DFT results

transition-state theory on HSE06-D3(BJ)//r²SCAN+rVV10 predicts that the reaction [C4H10O3P]* + Mo(PhEt)2 → [C4H10O3P]Mo(PhEt)* + PhEt (Mo(PhEt)2 = bis(ethylbenzene)molybdenum) at a full inhibitor layer of butylphosphonic acid (bound by BuPO3H2 + OH* → PC4H10O3* + H2O; 3.4 per nm²), less one molecule per cell, on amorphous SiO2 with 4.1 OH per 100 Å² of surface (surface cell area 1.45 nm², p = 10 Pa) (remark: not checked against measurements; no saddle was found; one patch of a glass that a learned potential made; the products lie above the transition state; the slab has a lower form; with estimated vibrations) has a log10 of net reaction events per site per second at 150 °C, disregarding competing reactions of -28.2, a log10 of net reaction events per site per second at 250 °C, disregarding competing reactions of -22.5 and a log10 of net reaction events per site per second at 350 °C, disregarding competing reactions of -18.7.